First-principles data

HSE06 + SOC predicts that mobile electrons in rhombohedral Sb4Se3 [R-3m] has a (S²σ/τ)_max at T = 300 K subject to abs(S) ≥ 100 μV/K of 15 ×10¹⁰ W/(m K² s).